Simulation summary

Task: estimate the revPBE result for Hf2TaNbC4 in Imma (Imma order with 62% unlike pairs) (remark: doubtful: it includes the strain energy of another functional's geometry).
Answer: energy difference ΔE with respect to the P2/m ordered configuration 12.99 meV atom⁻¹

Task: estimate the rigid-ion Morse (force field) result for Ge3SiO8 in Cc, No. 9.
Answer: energy difference ΔE with respect to the P2/m ordered configuration 0.886 meV atom⁻¹

Task: estimate the LAK result for HfTa2C3 in C2/m (remark: doubtful: it includes the strain energy of another functional's geometry).
Answer: energy difference ΔE with respect to the P2/m ordered configuration -10.32 meV atom⁻¹

Q: What does GGA-PBE give for WMo3 in P-1, No. 2 (remark: doubtful: it includes the strain energy of another functional's geometry)?
A: The energy difference ΔE with respect to the P2/m ordered configuration is -1.024 meV atom⁻¹.

Task: estimate the rev-vdW-DF2 result for Sc2AlInN4 in Imma (Imma order with 62% unlike pairs) (remark: doubtful: it includes the strain energy of another functional's geometry).
Answer: energy difference ΔE with respect to the P2/m ordered configuration 19.30 meV atom⁻¹

Q: What does SCAN give for W3Mo in C2/m, No. 12 (Immm configuration) (remark: doubtful: it includes the strain energy of another functional's geometry)?
A: The energy difference ΔE with respect to the P2/m ordered configuration is -1.565 meV atom⁻¹.

Q: What does rev-vdW-DF2 give for ScInAl2N4 in Imma, No. 74 (Imma-ordered, unlike-pair fraction 46%) (remark: doubtful: it includes the strain energy of another functional's geometry)?
A: The energy difference ΔE with respect to the P2/m ordered configuration is 1.404 meV atom⁻¹.

Task: estimate the WC result for Ta3NbC2 in P21/m, No. 11 (remark: doubtful: it includes the strain energy of another functional's geometry).
Answer: energy difference ΔE with respect to the P2/m ordered configuration -0.105 meV atom⁻¹